Simulation summary

rev-vdW-DF2 run on Hf(N(CH3)2)(NH2)Cp adsorbed on Hf/N-terminated HfN(100) finished: r_max(C–C), adsorbate-internal bonds = 1.43 Å